Simulation summary

| Formula | Space group | System | measured | Method | Remark | Result |
|---|---|---|---|---|---|---|
| BaSr2Mn2Si4O14 | C2 | - | - | r2SCAN+U | without LO-TO splitting | top optical phonon 1032 cm⁻¹ |
| NaBrO3 (sodium bromate) | No. 198 | - | refractive index = 1.617 (cubic, single crystal, at 579 nm) | DFT (r2SCAN) | - | largest Pockels coefficient 1.35 pm/V; largest n3r 5.88 pm/V; largest n3r over the permittivity along the field 1.01 pm/V; refractive index 1.634 |
| NiDyP | No. 194 | - | - | DFT (r2SCAN) | - | rms displacement at 298 K (Dy, c) 0.072 Å; rms displacement at 298 K (Dy, perpendicular to c) 0.073 Å; rms displacement at 298 K (Ni, c) 0.090 Å; rms displacement at 298 K (Ni, perpendicular to c) 0.068 Å; rms displacement at 298 K (P, c) 0.081 Å; rms displacement at 298 K (P, perpendicular to c) 0.066 Å |
| PtSi3As2 | No. 1 | - | - | HSE06 with spin–orbit coupling | - | undoped carriers of each sign (600 K) 2.1e+16 per cm³; undoped carriers of each sign (900 K) 6.4e+17 per cm³ |
| Mo3Mg2O8 | No. 186 | - | - | r2SCAN+U | - | mean longitudinal polar phonon 74 meV |
| Ga7Te10 | No. 155 | positive charge carriers (holes) | - | hybrid DFT (HSE06) | - | highest power factor over relaxation time (300 K) 6.6 ×10¹⁰ W/(m K² s); highest power factor over relaxation time (600 K) 6.2 ×10¹⁰ W/(m K² s); highest power factor over relaxation time (900 K) 6.3 ×10¹⁰ W/(m K² s) |
| La4N2Te3 | Pnma | at 300 K | - | r2SCAN+rVV10 | - | median free path (heat carriers) 20 nm; median speed (heat carriers) 1.9 km/s; median lifetime (heat carriers) 10 ps |
| GaO | P41212 | electrons | - | HSE06 with spin–orbit coupling | - | Seebeck coefficient at 600 K (doping 1e+18 per cm³) -711 μV/K; Seebeck coefficient at 600 K (doping 1e+19 per cm³) -513 μV/K; Seebeck coefficient at 600 K (doping 1e+20 per cm³) -318 μV/K; Seebeck coefficient at 600 K (doping 1e+21 per cm³) -146 μV/K |